| Crystal | Symmetry | Case | Theory | Result |
|---|---|---|---|---|
| Ba2IrPtGe | P4/nmm | neutral Ir vacancy, 30-atom cell | HSE06 hybrid DFT | density of states within about 0.4 eV of the Fermi energy 0.335 states/eV per atom |
| gadolinium lutetium oxide GdLuO₃ | Pnma, #62 | - | HISS | calculated band-gap energy 6.95 eV |
| W₄MoS₇Se₃ | Cm, #8 | - | rVV10 | E_form -0.78 eV per atom |
| Co2FeSi | Fm-3m | Nb substituting for Fe, 1 in 8 | r2SCAN meta-GGA | ΔE_sub 0.55 eV |